Calculated properties

Within transition-state theory on r2SCAN+rVV10, the reaction [C7H5O2]* + MoCl5 → Cl* + [C7H5O2]MoCl4* at a full inhibitor layer of benzoic acid (bound by PhCOOH → C7H5O2* + ½ H2; 5.6 per nm²) on bare TiN(100) (1.78 nm² cell, gas at 10 Pa) (remark: not checked against measurements; each molecule is taken to wait as the bound ion; from a constrained structure, not a true saddle; its electronic state is in doubt; the adsorbed precursor is ionized, so this holds only at about one per cell; with estimated vibrations) is found to have a log10 of the attempt frequency for reaction from the adsorbed state in s⁻¹ at 400 °C of 10.8 and a log10 of the first-order rate constant for reaction of the adsorbed species, in s⁻¹, at 400 °C of -61.5.

Within transition-state theory on r2SCAN+rVV10, the reaction AlCl3 → AlCl3* (between the inhibitors) at a full inhibitor layer of butanethiol (bound by BuSH → C4H9S* + ½ H2; 6.1 per nm²), less one molecule per cell, on bare W(110) surface (1.48 nm² surface unit cell, gas-phase pressure of 10 Pa) (remark: not checked against measurements; from a constrained structure, not a true saddle; the inhibitors move aside, over an unknown barrier; the reference layer relaxed to a lower form; the top may be a constrained point on the way into the layer; with estimated vibrations) is found to have a log10 of the attempt frequency for reaction from the adsorbed state in s⁻¹ at 250 °C of 12.1 and a log10 of the first-order rate constant for reaction of the adsorbed species, in s⁻¹, at 250 °C of 3.5.

The reaction Ta(NMe2)5 → C10H29N5Ta* + H* (by C-H scission; Ta(NMe2)5 = pentakis(dimethylamido)tantalum) at a full inhibitor layer of aniline (bound by aniline → C6H6N* + ½ H2; 5.4 per nm²), less one molecule per cell, on bare Cu(111) surface (1.48 nm² surface unit cell, gas-phase pressure of 10 Pa) was studied in transition-state theory on r2SCAN+rVV10 (remark: not checked against measurements; from a constrained structure, not a true saddle; with estimated vibrations), where its log10 of the attempt frequency for reaction from the adsorbed state in s⁻¹ at 250 °C equals 14.1 and its log10 of the first-order rate constant for reaction of the adsorbed species, in s⁻¹, at 250 °C equals -19.5.

Within transition-state theory on r2SCAN+rVV10, the reaction Hf(NMe2)4 → Hf(NMe2)3* + NMe2* (Hf(NMe2)4 = tetrakis(dimethylamido)hafnium) at a full inhibitor layer of diethyl disulfide (bound by Et2S2 → 2 C2H5S*; 2.5 per nm²), less one molecule per cell, on bare Ru(0001) surface (1.57 nm² surface unit cell, gas-phase pressure of 10 Pa) (remark: not checked against measurements; with estimated vibrations) is found to have a log10 of the attempt frequency for reaction from the adsorbed state in s⁻¹ at 250 °C of 13.1 and a log10 of the first-order rate constant for reaction of the adsorbed species, in s⁻¹, at 250 °C of 7.7.

The reaction O-H* + acetone → O-(acetone·H)* on amorphous HfO2 with 6.7 OH per nm² (1.19 nm² cell, gas at 10 Pa) was studied in transition-state theory on r2SCAN+rVV10 (remark: this method missed its lab check on sticking probabilities; a lower path may exist; one patch of a glass that a learned potential made; with estimated vibrations), where its log10 of the attempt frequency for reaction from the adsorbed state in s⁻¹ at 250 °C equals 11.2 and its log10 of the first-order rate constant for reaction of the adsorbed species, in s⁻¹, at 250 °C equals 3.0.